Q: What does r²SCAN give for the tetragonal CrCs4Te4(110) surface (I-42m) (thickness t = 21.2 Å)?
A: The surface energy γ is 0.21 J/m².

Task: estimate the HISS result for the (100) surface of BaPt4In6 (I-42m) (10.6 Å film) (remark: doubtful: it includes the strain energy of another functional's geometry).
Answer: surface energy γ 1.43 J/m²

Q: What does r²SCAN give for the tetragonal SrTe3(100) surface (P-421m) (thickness t = 15.5 Å)?
A: The surface energy γ is 0.13 J/m².

Q: What does vdW-DF-C09 give for the orthorhombic Al2IrLa(001) surface (Cmcm) (thickness t = 14.6 Å) (remark: doubtful: it includes the strain energy of another functional's geometry)?
A: The surface energy γ is 1.69 J/m².